Calculated properties

TiCu5 (Cmmm) was studied in r²SCAN, where its minimum Cu–Cu interatomic distance equals 2.52 Å and its nearest-neighbour Ti–Cu distance equals 2.59 Å. Within r²SCAN+U, Ca4Ni5Te3O18 (C2/c) is found to have a nearest-neighbour Te–O distance of 1.90 Å, a nearest-neighbour Ni–O distance of 1.93 Å and a nearest-neighbour Ca–O distance of 2.20 Å. C6H4N2S2 (P21/c) was studied in r²SCAN+rVV10, where its nearest-neighbour C–H distance equals 1.08 Å, its nearest-neighbour C–N distance equals 1.31 Å, its minimum C–C interatomic distance equals 1.38 Å and its nearest-neighbour C–S distance equals 1.72 Å. Within r²SCAN+rVV10, Ba2CdAsP (Cmc21) is found to have a nearest-neighbour Cd–P distance of 2.67 Å, a nearest-neighbour Cd–As distance of 2.87 Å and a nearest-neighbour Ba–P distance of 3.12 Å. Within r²SCAN+rVV10, Ca2MgO2Br2 (I4/mmm) is found to have a nearest-neighbour Mg–O distance of 1.97 Å, a nearest-neighbour Ca–O distance of 2.47 Å and a nearest-neighbour Mg–Br distance of 2.83 Å. YAm4O9 (Imm2) was studied in r²SCAN, where its nearest-neighbour Y–O distance equals 2.22 Å and its nearest-neighbour Am–O distance equals 2.23 Å. SrAg2SiTe4 (I222) was studied in r²SCAN+rVV10, where its nearest-neighbour Si–Te distance equals 2.52 Å, its nearest-neighbour Ag–Te distance equals 2.75 Å and its nearest-neighbour Sr–Te distance equals 3.49 Å. Pt2AuS4 (P2/m) was studied in r²SCAN, where its nearest-neighbour Pt–S distance equals 2.33 Å and its nearest-neighbour Au–S distance equals 2.39 Å. Within r²SCAN, FrRbSeO3 (P-3m1) is found to have a nearest-neighbour Se–O distance of 1.70 Å, a nearest-neighbour Rb–O distance of 2.85 Å and a nearest-neighbour Fr–O distance of 3.31 Å. SrCaMgSbAs (Cmc21) was studied in r²SCAN+rVV10, where its nearest-neighbour Mg–As distance equals 2.75 Å, its nearest-neighbour Mg–Sb distance equals 2.78 Å, its nearest-neighbour Ca–Sb distance equals 3.17 Å and its nearest-neighbour Sr–As distance equals 3.18 Å. Within r²SCAN+rVV10, Cs2CaGeI6 (P4/mmm) is found to have a nearest-neighbour Ge–I distance of 2.94 Å, a nearest-neighbour Ca–I distance of 3.00 Å and a nearest-neighbour Cs–I distance of 4.20 Å. Within r²SCAN, La3Ni2Al7 (R-3m) is found to have a nearest-neighbour Ni–Al distance of 2.46 Å, a minimum Al–Al interatomic distance of 2.76 Å, a nearest-neighbour La–Ni distance of 3.23 Å and a nearest-neighbour La–Al distance of 3.27 Å. Within r²SCAN+rVV10, La4SiAsS2 (P2/m) is found to have a nearest-neighbour La–Si distance of 3.01 Å, a nearest-neighbour La–S distance of 3.02 Å and a nearest-neighbour La–As distance of 3.03 Å. Within r²SCAN+rVV10, PuSI (Pmmn) is found to have a nearest-neighbour Pu–S distance of 2.76 Å and a nearest-neighbour Pu–I distance of 3.11 Å. Within r²SCAN+rVV10, Na4SnSe4 (P-421c) is found to have a nearest-neighbour Sn–Se distance of 2.54 Å and a nearest-neighbour Na–Se distance of 2.90 Å. Within r²SCAN+rVV10, BaPaBeAs3 (P21/m) is found to have a nearest-neighbour Be–As distance of 2.29 Å, a nearest-neighbour Pa–As distance of 2.79 Å and a nearest-neighbour Ba–As distance of 3.31 Å. Within r²SCAN, BaCaPtSi3 (Fmmm) is found to have a minimum Si–Si interatomic distance of 2.33 Å, a nearest-neighbour Pt–Si distance of 2.39 Å, a nearest-neighbour Ca–Pt distance of 3.28 Å and a nearest-neighbour Ba–Si distance of 3.37 Å. Within r²SCAN, Ba2LaCu2VO8 (P4/mmm) is found to have a nearest-neighbour V–O distance of 1.81 Å, a nearest-neighbour Cu–O distance of 1.96 Å, a nearest-neighbour La–O distance of 2.52 Å and a nearest-neighbour Ba–O distance of 2.78 Å. Within r²SCAN, Ca11Fe2N10 (Cm) is found to have a nearest-neighbour Fe–N distance of 1.71 Å and a nearest-neighbour Ca–N distance of 2.29 Å. Within r²SCAN, Y3AgSnSe7 (P63) is found to have a nearest-neighbour Sn–Se distance of 2.53 Å, a nearest-neighbour Ag–Se distance of 2.58 Å and a nearest-neighbour Y–Se distance of 2.85 Å. Within r²SCAN, NaPbF3 (R3c) is found to have a nearest-neighbour Na–F distance of 2.24 Å and a nearest-neighbour Pb–F distance of 2.37 Å. Within r²SCAN, BiRh2O5 (Cmcm) is found to have a nearest-neighbour Rh–O distance of 1.95 Å and a nearest-neighbour Bi–O distance of 2.08 Å. Within r²SCAN+rVV10, C13H14BrNO3 (C2) is found to have a nearest-neighbour C–H distance of 1.08 Å, a nearest-neighbour C–O distance of 1.22 Å, a nearest-neighbour C–N distance of 1.36 Å, a minimum C–C interatomic distance of 1.39 Å and a nearest-neighbour C–Br distance of 1.98 Å. Within r²SCAN+U+rVV10, NiPuBr6 (C2/m) is found to have a nearest-neighbour Ni–Br distance of 2.54 Å and a nearest-neighbour Pu–Br distance of 2.72 Å.